Q: What does WC give for a thin film exposing the (0001) face of cobalt metal (around 10 angstroms thick, outermost cobalt swapped out for iridium)?
A: The net spin moment is 1.05 μB/atom.

Task: estimate the DFT-PBEsol result for Zr2HfScN4 in P2/m.
Answer: DOS within ~0.4 eV of EF 0.278 states/eV per atom

Task: estimate the DFT-HSE06 result for the (100) facet of SnTi3C in P4/mbm (5.9-Å-thick slab).
Answer: DOS within ~0.2 eV of EF 0.816 states/eV per atom

Task: estimate the DFT-PBEsol result for the Be_Pt defect in MoPt2-type Pt2W (1 of 18 replaced).
Answer: energy of substitution 1.05 eV